Simulation summary

Crystal, Symmetry, Functional, Result
bismuth indium ruthenium oxide BiIn2RuO8, Cmmm, DFT-r2SCAN, total magnetic moment per atom 0.0 Bohr magnetons per atom
C24H24CuN6O14S2, P-1, r2SCAN+rVV10 shifted to the HSE06 gap, principal refractive index at 589 nm (31° from a) 1.66; n(589 nm) at 35° from c 1.78; refractive index at 589 nm in a direction 29° from the b axis 1.89
Ca-Zn-Al compound Ca3Zn4Al2, C2/m, DFT-r2SCAN, real part of the relative permittivity at 633 nm -12; ε″(633 nm) 17
lanthanum zirconium iridium germanide La2ZrIr3Ge4, P-4m2, DFT-r2SCAN, ρλ along the worst axis 25.8 ×10⁻¹⁶ Ω m²